WSn3S7Te (#6) | DFT-LDA | density of states within about 0.4 eV of the Fermi level: 0.274 states/eV per atom